HSE06 predicts that a W5Mo3(10-10) slab (R32, #155) (10.2 Å thick film) has a mean density of states in a window of roughly ±0.2 eV centred on EF of 0.605 states/eV per atom. HSE06 gives the point defect Zn_{Bi} in Sr2Bi2O5 (P21/c, #14) (substituted fraction x = 1/8) (remark: doubtful: a missing or small moment may come from starting with too little spin, or none) a substitutional energy of 1.5 eV. HSE06 predicts that a PbCdSn2Te4(010) slab (C2/m, #12) (6.6 Å thick film) has a calculated energy band gap of 0.3 eV. r2SCAN predicts that a neutral Ga vacancy in Ti2Ru3Ga (P4/mmm) (24-atom cell) has a mean radial displacement of the defect's first coordination shell (positive outward) of -0.014 Å and a maximum host-atom displacement of 0.063 Å. MACE-MPA-0 (machine-learned potential) gives the point defect Ga_{Si} in RuNi3Si8 (Fmmm, #69) (substituted fraction x = 1/16) a substitutional energy of 0.0 eV. r2SCAN predicts that Ba2AgLiTe2F2 (P-4m2) has a volume per atom of 25 Å³ per atom. PBEsol predicts that a PdNiP(100) slab (P4/nmm, #129) (3.6 Å thick film) has a workfunction of 4.9 eV. WC predicts that a neutral Co-on-W antisite in WCo2Ni (P4/mmm) (32-atom cell) has a mean density of states in a window of roughly ±0.4 eV centred on EF of 0.899 states/eV per atom, a spin polarisation of the electronic states near the Fermi level of -23.52 %, a cell spin magnetic moment of 5.97 μB and a largest atomic spin magnetic moment of 1.975 μB. HSE06 predicts that the neutral point defect V_{S} (2-fold site) in ThP2S6 (P42/m, #84) (36-atom cell, chemical potentials of the pure elements) has a formation enthalpy of 1.2 eV. LDA predicts that the point defect Mg_{Al} (site 4 of 6) in Al3AsSb2 (Pm, #6) (substituted fraction x = 1/12) has a calculated widest DOS gap near the Fermi level EF of 0.586 eV and a calculated HOMO-LUMO energy gap ΔEHL of 0.000 eV. BEEF-vdW gives the point defect Sb_{Sn} (next to 4 Ge) in Sn2Si4CGe5 (R3, #146) (x_Sb = 12.5%) a mean density of states in a window of roughly ±0.4 eV centred on EF of 0.189 states/eV per atom. BEEF-vdW gives a TiCo6Sn6(10-11) slab (P6/mmm, #191) (12.0 Å thick film) (remark: doubtful) a mean density of states in a window of roughly ±0.2 eV centred on EF of 0.955 states/eV per atom, a spin polarisation of the electronic states near the Fermi level of -18.75 % and a largest atomic spin magnetic moment of 1.144 μB. HSE06 gives a neutral Zn vacancy in Pd8Zn2As (Immm) (33-atom cell, from the pure elements) (remark: doubtful: it includes the strain energy of another functional's geometry) a formation enthalpy of 2.8 eV. PBEsol+DMFT gives NaFeS2O8 (C2/m, #12) (remark: not the ground state) a largest lasting magnetic moment of any d shell in the paramagnetic regime of 4.727 μB and a max. d-shell μ_inst of 4.752 μB. vdW-DF-cx gives Pt8Te3Se5 (Cm, #8) (remark: doubtful: it includes the strain energy of another functional's geometry) an enthalpy of mixing ΔH_mix from the R-3m end members PtTe and PtSe of -0.268 meV per atom. r2SCAN predicts that V substituting for Ti in D019 Ti3In (P63/mmc) (1 in 18) has a unit-cell edge length a of 5.888 Å, a unit-cell edge length c of 4.754 Å, an average bond length at the dopant site (12 nearest neighbors) of 2.905 Å and a change in average atomic volume of -0.976 %. r2SCAN gives the neutral point defect V_{H} in a sheet of H2Cd2O3 (28-atom host supercell) a cell spin magnetic moment of 1 μB and a largest atomic spin magnetic moment of 0.455 μB. PBEsol predicts that GaVO4 (C2/m, #12) has a calculated minimum vertical band gap of 2.400 eV. HISS gives the point defect Bi_{Ga} in NaCl-type GaTe (substituted fraction x = 1/27) (remark: doubtful) a mean density of states in a window of roughly ±0.4 eV centred on EF of 0.428 states/eV per atom. vdW-DF3-opt2 predicts that the neutral point defect N_{i} in Sc6Ga2O (Fm-3m, #225) (36-atom host supercell) has a mean density of states in a window of roughly ±0.4 eV centred on EF of 0.884 states/eV per atom. r2SCAN+rVV10 predicts that Cu substituting for Si in β-Sr2SiO4 (P21/c) (1 in 4) has a substitutional energy of 10.0 eV. GW (G₀W₀@PBE) gives MgCd3Zn4O8 (Pm) a calculated widest DOS gap near the Fermi level EF of 1.251 eV and a calculated HOMO-LUMO energy gap ΔEHL of 1.251 eV. HSE06 gives the neutral point defect V_{Si} in Nb4InSiC2 (P-6m2, #187) (32-atom host supercell) a mean density of states in a window of roughly ±0.4 eV centred on EF of 0.372 states/eV per atom. r2SCAN predicts that a BaAgSn(100) slab (P4/nmm, #129) (4.9 Å thick film) has an average nearest-neighbor distance of 2.963 Å, a geometric slab thickness excluding atomic radii of 2.653 Å and a min. internuclear distance of 2.770 Å.